Compound  Symmetry  System  Method  Remark  Result
SrAg₂GeSe₂S₂  C2, No. 5  -  r²SCAN + SOC  The undoped crystal's own electrons and holes change the coefficient by 10 μV/K or more up to 10¹⁸ per cm³ at 900 K, and the second set's often at heavier doping and lower temperature too. Those values hang on the gap, and on giving electrons and holes the same relaxation time. r2SCAN usually makes a gap too narrow. HSE06 gives these bands a gap of 1.09 eV  electrical conductivity divided by relaxation time (undoped, third-best conducting axis, 300 K) 5.2e-06 ×10¹⁸ per Ω m s; electrical conductivity divided by relaxation time (undoped, third-best conducting axis, 600 K) 0.0054 ×10¹⁸ per Ω m s; electrical conductivity divided by relaxation time (undoped, third-best conducting axis, 900 K) 0.072 ×10¹⁸ per Ω m s
Hg₃Te₂S  Cmc2₁, No. 36  -  r²SCAN + SOC  The undoped crystal's own electrons and holes change the coefficient by 10 μV/K or more up to 10¹⁹ per cm³ at 300 K, up to 10²⁰ at 600 K and up to 10²⁰ at 900 K, and the second set's often at heavier doping and lower temperature too. Those values, of which some even have their sign reversed, hang on the gap, and on giving electrons and holes the same relaxation time. r2SCAN usually makes a gap too narrow  intrinsic S_aa(300 K) -85 μV/K; intrinsic S_aa(600 K) -78 μV/K; intrinsic S_aa(900 K) -75 μV/K; intrinsic b-axis thermopower at 300 K -72 μV/K; intrinsic b-axis thermopower at 600 K -68 μV/K; intrinsic b-axis thermopower at 900 K -64 μV/K
CdIn2SnAs4  I-42m  -  r²SCAN+rVV10  -  root-mean-square displacement of arsenic along the c axis at 298 K 0.106 Å; rms displacement of As perpendicular to c at 298 K 0.105 Å
calcium orthostannate  Pbam, No. 55  -  r2SCAN meta-GGA  -  Ca-projected mean phonon frequency 240 cm-1; Sn-projected mean phonon frequency 204 cm-1; O-projected mean phonon frequency 412 cm-1
Ni₃Sn  P6₃/mmc, No. 194  -  r2SCAN meta-GGA  -  Ni-projected mean phonon frequency 183 cm-1; Sn-projected mean phonon frequency 152 cm-1
CN  Pnnm, No. 58  T = 600 K  r2SCAN meta-GGA  -  frequency ω at which the normalized cumulative κ_L of 100 nm grains reaches 50% 480 cm-1; frequency ω at which the normalized cumulative κ_L of 100 nm grains reaches 90% 891 cm-1
ZrRhSb  F4̄3m, No. 216  p-type transport  r²SCAN + SOC  The undoped crystal's own electrons and holes change the coefficient by 10 μV/K or more up to 10¹⁸ per cm³ at 900 K, and the second set's often at heavier doping and lower temperature too. Those values hang on the gap, and on giving electrons and holes the same relaxation time. HSE06 gives these bands a gap of 1.49 eV  maximum PF/τ at 300 K 11 ×10¹⁰ W/(m K² s); maximum PF/τ at 600 K 40 ×10¹⁰ W/(m K² s); maximum PF/τ at 900 K 81 ×10¹⁰ W/(m K² s)
Ag₂In₂TeSe₃  C2, No. 5  T = 300 K  r²SCAN+rVV10  -  κ_ph 0.67 W/(m·K); κ_L (isotopically pure) 0.67 W/(m·K); κ_L at 100 nm grain size 0.55 W/(m·K); lattice thermal diffusivity 0.48 mm²/s; C_V/V 1.38 MJ/(m³ K); anharmonic phonon line width in % of frequency (heat-capacity-weighted average) 6.5
cubic iron diselenide  -  p-type transport  r²SCAN + SOC  The undoped crystal's own electrons and holes change the coefficient by 10 μV/K or more up to 10¹⁸ per cm³ at 300 K, up to 10²⁰ at 600 K and up to 10²¹ at 900 K, and the second set's often at heavier doping and lower temperature too. Those values, of which some even have their sign reversed, hang on the gap, and on giving electrons and holes the same relaxation time. r2SCAN usually makes a gap too narrow. HSE06 gives these bands a gap of 1.55 eV; The holes are so heavy that they may hop rather than move in bands, which the calculation assumes  S at carrier concentration 1e+18 cm⁻³ and T = 300 K 842 μV/K; S at carrier concentration 1e+19 cm⁻³ and T = 300 K 658 μV/K; S at carrier concentration 1e+20 cm⁻³ and T = 300 K 461 μV/K; S at carrier concentration 1e+21 cm⁻³ and T = 300 K 269 μV/K
In4SeS5  Pmmn  holes  r²SCAN + SOC  The undoped crystal's own electrons and holes change the coefficient by 10 μV/K or more up to 10¹⁹ per cm³ at 900 K, and the second set's often at heavier doping and lower temperature too. Those values hang on the gap, and on giving electrons and holes the same relaxation time. r2SCAN usually makes a gap too narrow. HSE06 gives these bands a gap of 1.27 eV  S at carrier concentration 1e+18 cm⁻³ and T = 600 K 678 μV/K; S at carrier concentration 1e+19 cm⁻³ and T = 600 K 482 μV/K; S at carrier concentration 1e+20 cm⁻³ and T = 600 K 289 μV/K; S at carrier concentration 1e+21 cm⁻³ and T = 600 K 124 μV/K
ErMoO₄Cl  C2/m, No. 12  -  r2SCAN meta-GGA  -  wavenumber shift per unit pressure of the highest-lying mode 7.2 cm-1/GPa; mode gamma of the highest-energy phonon 0.61; minimum Grüneisen coefficient of vibrational modes with wavenumbers of at least 50 cm-1 -2.5; bulk modulus of elasticity 82 GPa
Tb₃ReO₇  Amm2, No. 38  -  r2SCAN meta-GGA  -  Tb-projected mean phonon frequency 136 cm-1; Re-projected mean phonon frequency 194 cm-1; O-projected mean phonon frequency 424 cm-1
RbF·H₂O  Pnma, No. 62  p-type transport  r²SCAN + SOC  The holes are so heavy that they may hop rather than move in bands, which the calculation assumes  maximum PF/τ at 300 K 7.1 ×10¹⁰ W/(m K² s); maximum PF/τ at 600 K 7.1 ×10¹⁰ W/(m K² s); maximum PF/τ at 900 K 6.1 ×10¹⁰ W/(m K² s)
Li₂UMo₂O₁₀  P1̄, No. 2  conduction electrons  HSE06 + SOC  The electrons are so heavy that they may hop rather than move in bands, which the calculation assumes  S at carrier concentration 1e+18 cm⁻³ and T = 900 K -788 μV/K; S at carrier concentration 1e+19 cm⁻³ and T = 900 K -590 μV/K; S at carrier concentration 1e+20 cm⁻³ and T = 900 K -391 μV/K; S at carrier concentration 1e+21 cm⁻³ and T = 900 K -187 μV/K
CaZnSbF  P4/nmm, No. 129  -  r²SCAN + SOC  The undoped crystal's own electrons and holes change the coefficient by 10 μV/K or more up to 10¹⁹ per cm³ at 600 K and up to 10¹⁹ at 900 K, and the second set's often at heavier doping and lower temperature too. Those values, of which some even have their sign reversed, hang on the gap, and on giving electrons and holes the same relaxation time. r2SCAN usually makes a gap too narrow. HSE06 gives these bands a gap of 0.76 eV  intrinsic carrier density at 300 K 9.4e+15 cm^-3; intrinsic carrier density at 600 K 1.1e+18 cm^-3; intrinsic carrier density at 900 K 7e+18 cm^-3
SrSn3Se4  Pm  -  r²SCAN+rVV10 and r²SCAN  -  frequency of the strongest IR mode 108 cm-1; highest infrared intensity among the vibrational modes 763 km/mol; sum of infrared (IR) band intensities 2998 km/mol; maximum polar-mode LO frequency ω_LO 205 cm-1